Calculated properties

Crystal	Symmetry	Method	Calculated band gap [eV]
B4 Ga1 In1 N6	Cm	HSEsol+SOC	1.77
Ge1 Si1 Sn2	I212121	HISS	0.53